AuCl4Sc [C2/m], pressurized to 1.5 GPa by PET-MAD-S 1.6+D3(BJ) (machine-learned potential) → volume 23 Å³ per atom
HfTiGe2Si2 [C2], +0.8% uniaxial strain along [001] by SevenNet-0 (machine-learned potential) → volume 16 Å³ per atom